Calculations on GeVN2F2 in Pm, No. 6 with r²SCAN (remark: doubtful: it includes the strain energy of another functional's geometry) yield a heat of formation of -1.41 eV atom⁻¹. With r²SCAN+D3(BJ), we obtain for Mo3TaS7Te in Cm, No. 8 a heat of formation of -1.00 eV atom⁻¹. Calculations on CsPbF3 in R3c with PBEsol yield a heat of formation of -2.53 eV atom⁻¹. With r²SCAN, we obtain for TaCrN2 in P4/mmm a heat of formation of -0.95 eV atom⁻¹. Calculations on tungsten phosphide (WP) in P63mc, No. 186 with r²SCAN yield a heat of formation of 0.15 eV atom⁻¹. With LDA, we obtain for MoSSe in P3m1, No. 156 (remark: doubtful: it includes the strain energy of another functional's geometry) a heat of formation of -0.65 eV atom⁻¹. With r²SCAN+rVV10, we obtain for ReVS2Te2 in Pm, No. 6 (remark: doubtful: it includes the strain energy of another functional's geometry) a heat of formation of -0.45 eV atom⁻¹. Calculations on GaAl3In4Se12 in R3, No. 146 with r²SCAN+D3(BJ) yield a heat of formation of -0.72 eV atom⁻¹. With LDA, we obtain for Mg4As2S in P3m1, No. 156 a heat of formation of -0.60 eV atom⁻¹. Calculations on HgCd5S5Se in P3m1, No. 156 with PBEsol yield a heat of formation of -0.53 eV atom⁻¹. With LDA, we obtain for SnHfGe2O8 in I-4m2, No. 119 a heat of formation of -2.44 eV atom⁻¹. With r²SCAN, we obtain for Cd5SSe4 in Immm, No. 71 a heat of formation of -0.65 eV atom⁻¹. Calculations on TaNb3As2Bi2 in Pmm2 with PBEsol yield a heat of formation of -0.14 eV atom⁻¹. With LDA, we obtain for Ti3CN2 in Cmmm, No. 65 (remark: doubtful: it includes the strain energy of another functional's geometry) a heat of formation of -1.79 eV atom⁻¹. With PBEsol, we obtain for Bi4TaGaCd2 in Pmm2, No. 25 a heat of formation of 0.47 eV atom⁻¹. Calculations on InCu in Pm-3m, No. 221 with r²SCAN yield a heat of formation of 0.14 eV atom⁻¹. With PBEsol, we obtain for LaSc3N in Pm-3m, No. 221 (remark: doubtful: it includes the strain energy of another functional's geometry) a heat of formation of -0.65 eV atom⁻¹. Calculations on GaInPAs in Cm, No. 8 with MACE-MPA-0+D3(BJ) (machine-learned potential) yield a heat of formation of -0.24 eV atom⁻¹. Calculations on In2Cs2Br3Cl3 in Fmm2, No. 42 with PBEsol yield a heat of formation of -1.42 eV atom⁻¹. With PBE, we obtain for Ti2CN in R-3m, No. 166 a heat of formation of -1.35 eV atom⁻¹. With PW91, we obtain for VLiTe2 in R-3m, No. 166 (remark: doubtful: it includes the strain energy of another functional's geometry) a heat of formation of -0.54 eV atom⁻¹. With PBE, we obtain for GaIn5As6 in Pm, No. 6 a heat of formation of -0.26 eV atom⁻¹. With PBE, we obtain for NiPtMn6N2 in P4/mmm, No. 123 a heat of formation of -0.10 eV atom⁻¹. Calculations on Au2EuSr in Pnma, No. 62 with PBE+U yield a heat of formation of -0.79 eV atom⁻¹. Calculations on W3RuN4 in P3m1 with PBEsol (remark: doubtful: it includes the strain energy of another functional's geometry) yield a heat of formation of -0.09 eV atom⁻¹. Calculations on a sheet of BiSbSe3 with LDA (remark: doubtful: it includes the strain energy of another functional's geometry) yield a heat of formation of -0.26 eV atom⁻¹. With PBEsol, we obtain for Sn2HfBa3O9 in P4/mmm, No. 123 a heat of formation of -2.74 eV atom⁻¹. With PBE, we obtain for Ho3Mn11C4 in Cmmm a heat of formation of -0.07 eV atom⁻¹. With r²SCAN+D3(BJ), we obtain for TiSiO4 in P2 a heat of formation of -3.10 eV atom⁻¹. With PBE, we obtain for OsCaS3 in I4/mcm, No. 140 a heat of formation of -0.66 eV atom⁻¹. Calculations on Sr2HfTiO6 in I4/m with PBE yield a heat of formation of -3.37 eV atom⁻¹. Calculations on Co6MoTa in P-6m2, No. 187 with r²SCAN yield a heat of formation of 0.03 eV atom⁻¹.